First-principles data

compound  case  method  remark  result
a-SiO2 with a surface OH coverage of 4.1 per nm²  reaction O-[C10H23Si]* + Hf(NMe2)4 → O-Hf(NMe2)3* + [C10H23Si]NMe2 (Hf(NMe2)4 = tetrakis(dimethylamido)hafnium) at a full inhibitor layer of (dimethylamino)dimethyl(octyl)silane (bound by SiMe2(nOct)(NMe2) + H* → SiC10H23* + C2H7N; 2.8 per nm²), less one molecule per cell,, A = 1.45 nm², P = 10 Pa  transition-state theory on rev-vdW-DF2//r2SCAN+rVV10  not checked against measurements; a higher saddle may lie on the way; an unconfirmed saddle; one patch of a glass that a learned potential made; other bonds change too; the reference layer relaxed to a lower form; the separated products may be too high; the slab has a lower form; with estimated vibrations  log10 of the net rate per site in s⁻¹ at 150 °C, ignoring competing reactions -28.6; log10 of the net rate per site in s⁻¹ at 250 °C, ignoring competing reactions -24.3; log10 of the net rate per site in s⁻¹ at 350 °C, ignoring competing reactions -21.4
Ru(0001) + (2×2)-O_hcp at θ = 1/4  reaction HfCp(NMe2)3 → Hf(NMe2)3* + C5H5* (HfCp(NMe2)3 = (cyclopentadienyl)tris(dimethylamido)hafnium), A = 1.01 nm², P = 10 Pa  transition-state theory on rev-vdW-DF2//r2SCAN+rVV10  this method missed its lab check on sticking probabilities; crowded by its periodic images; from a constrained structure, not a true saddle; the adsorbed molecule has a nearly broken bond; the product can fall back, so it assumes a further step that takes 1 s; with estimated vibrations  log10 of the net rate per site in s⁻¹ at 150 °C, ignoring competing reactions 4.1; log10 of the net rate per site in s⁻¹ at 250 °C, ignoring competing reactions 3.8; log10 of the net rate per site in s⁻¹ at 350 °C, ignoring competing reactions 0.6; log10 of the net rate per site in s⁻¹ at 450 °C, ignoring competing reactions -2.0
amorphous HfO2 with 6.7 OH per nm²  reaction O-H* + HfCp(OMe)3 → O-Hf(OMe)3* + CpH (HfCp(OMe)3 = (cyclopentadienyl)trimethoxohafnium) at a full inhibitor layer of (dimethylamino)trimethylsilane (bound by SiMe3(NMe2) + H* → SiC3H9* + C2H7N; 2.5 per nm²), less one molecule per cell,, 1.19 nm² cell, gas at 10 Pa  transition-state theory on HSE06-D3(BJ)//r2SCAN+rVV10  not checked against measurements; one patch of a glass that a learned potential made; with estimated vibrations  log10 of the net rate per site in s⁻¹ at 150 °C, ignoring competing reactions 0.3; log10 of the net rate per site in s⁻¹ at 250 °C, ignoring competing reactions -0.7; log10 of the net rate per site in s⁻¹ at 350 °C, ignoring competing reactions -1.7
clean TiN(100) surface  reaction MoCl5 → MoCl4* + Cl* at a full inhibitor layer of diethyl disulfide (bound by Et2S2 → 2 C2H5S*; 2.8 per nm²), A = 1.78 nm², P = 10 Pa  transition-state theory on r2SCAN+rVV10  not checked against measurements; from a constrained structure, not a true saddle; its electronic state is in doubt; other bonds change too; the adsorbed precursor is ionized, so this holds only at about one per cell; the product can fall back, so it assumes a further step that takes 1 s; the top may be a constrained point on the way into the layer; with estimated vibrations  log10 of the net rate per site in s⁻¹ at 250 °C, ignoring competing reactions 4.1; log10 of the net rate per site in s⁻¹ at 400 °C, ignoring competing reactions 1.4; log10 of the net rate per site in s⁻¹ at 550 °C, ignoring competing reactions -1.6
W (110), bare  reaction Si(OH)(OtBu)3 → Si(OH)(OtBu)2* + OtBu* (Si(OH)(OtBu)3 = tris(tert-butoxy)(hydroxy)silane) at a full inhibitor layer of butanethiol (bound by BuSH → C4H9S* + ½ H2; 6.1 per nm²), A = 1.48 nm², P = 10 Pa  transition-state theory on optB88-vdW//r2SCAN+rVV10  not checked against measurements; a surface atom is drawn up, over an unknown barrier; from a constrained structure, not a true saddle; the final products' energy is unknown; with estimated vibrations  log10 of the net rate per site in s⁻¹ at 150 °C, ignoring competing reactions -148.3; log10 of the net rate per site in s⁻¹ at 250 °C, ignoring competing reactions -120.8; log10 of the net rate per site in s⁻¹ at 350 °C, ignoring competing reactions -102.1
bare Cu(111)  reaction Si(NCO)4 → Si(NCO)3* + NCO* at a full inhibitor layer of aniline (bound by aniline → C6H6N* + ½ H2; 5.4 per nm²), 1.48 nm² cell, gas at 10 Pa  transition-state theory on optB88-vdW//r2SCAN+rVV10  not checked against measurements; a surface atom is drawn up, over an unknown barrier; from a constrained structure, not a true saddle; its electronic state is in doubt; the final products' energy is unknown; with estimated vibrations  log10 of the net rate per site in s⁻¹ at 150 °C, ignoring competing reactions -33.3; log10 of the net rate per site in s⁻¹ at 250 °C, ignoring competing reactions -27.3; log10 of the net rate per site in s⁻¹ at 350 °C, ignoring competing reactions -23.3
Mo (110), bare  reaction MoF6 → MoF4* + F* + F* at a full inhibitor layer of (dimethylamino)trimethylsilane (bound by SiMe3(NMe2) → SiC5H14N* + ½ H2; 2.0 per nm²), A = 1.54 nm², P = 10 Pa  transition-state theory on rev-vdW-DF2//r2SCAN+rVV10  not checked against measurements; other bonds change too; the inhibitors move aside, over an unknown barrier; with estimated vibrations  log10 of the net rate per site in s⁻¹ at 250 °C, ignoring competing reactions 4.2; log10 of the net rate per site in s⁻¹ at 400 °C, ignoring competing reactions 4.1; log10 of the net rate per site in s⁻¹ at 550 °C, ignoring competing reactions 4.1